pristine Ru(0001), surface Ru atom (bonded to 9 Ru, and to Hf of the adsorbate; level with the adsorbate-free surface's top heavy atom) beside intact adsorbed HfF4, adsorbate coverage of 0.99 per nm²
functional: RPBE ΔSCF on r2SCAN+rVV10 geometries
remark: its lab check passed, but had no case like this
core-level Ru 3d5/2 binding energy (from the Fermi level, calibrated to one measured line): 279.51 eV
core-level Ru 3d5/2 binding-energy shift (relative to the substrate's own line): -0.48 eV

bare RuAl(110) surface, surface Ru atom (bonded to 6 Al and 4 Ru, and to Cl of the adsorbate; 0.1 Å above the adsorbate-free surface's top heavy atom) beside reacted HCl (split into Cl (on Al and Ru) and H (on Ru)), adsorbate coverage of 1.00 per nm²
functional: PBEsol ΔSCF on r2SCAN+rVV10 geometries
remark: its lab check passed, but had no case like this; its calibration, in a metal, may not carry over; other products may be lower
core-level Ru 3d5/2 binding energy (from the Fermi level, calibrated to one measured line): 278.69 eV